Calculated properties

TiAuAl (P6̄m2, no. 187) was studied in DFT (PBEsol), where its ΔH_f equals -0.49 eV atom⁻¹.

SrPbCu₂O₂S₂ (P3m1, no. 156) was studied in optPBE-vdW, where its ΔH_f equals -1.15 eV atom⁻¹.

BaSr₂Mg (Fm3̄m, no. 225) was studied in DFT (r2SCAN), where its ΔH_f equals 0.03 eV atom⁻¹.

Within hybrid DFT (HSE06), Li2PbGeSe3S (Cm) is found to have a ΔH_f of -0.84 eV atom⁻¹.

Within rVV10, HfSn₂S₄Se₂ (Cm, no. 8) is found to have a ΔH_f of -0.76 eV atom⁻¹.

Within PET-OMAD-S (machine-learned potential), BaAg₂Se₂ (P3̄m1, no. 164) is found to have a ΔH_f of -0.85 eV atom⁻¹.

Within WC, TiNiPt₅ (P4/mmm, no. 123) (remark: doubtful: it includes the strain energy of another functional's geometry) is found to have a ΔH_f of -0.26 eV atom⁻¹.

Within rVV10, TiSSe (P-3m1) is found to have a ΔH_f of -1.27 eV atom⁻¹.

Hf₅ZrO₆ (P6̄, no. 174) was studied in MACE-MPA-0 (machine-learned potential), where its ΔH_f equals -2.46 eV atom⁻¹.

Within hybrid DFT (HSE06), ordered Mg₂Si₀.₅Sn₀.₅ (P4/mmm, no. 123) is found to have a ΔH_f of -0.20 eV atom⁻¹.

Ca₄PAsBr₂ (P2/m, no. 10) was studied in r2SCAN+SOC, where its ΔH_f equals -1.85 eV atom⁻¹.

RbAg₂F₃ (Immm, no. 71) was studied in DFT (LDA), where its ΔH_f equals -1.72 eV atom⁻¹.

Within DFT (r2SCAN), Cu₂PS₄ (I4̄2m, no. 121) is found to have a ΔH_f of -0.35 eV atom⁻¹.

Ag2HfAs2 (P-3m1) was studied in DFT (PBEsol), where its ΔH_f equals -0.28 eV atom⁻¹.

Cs₂KMoBr₄F₂ (I4/mmm, no. 139) was studied in DFT (r2SCAN), where its ΔH_f equals -2.08 eV atom⁻¹.

Pb₃Sc₄O₉ (R3̄, no. 148) was studied in DFT (PBEsol), where its ΔH_f equals -2.59 eV atom⁻¹.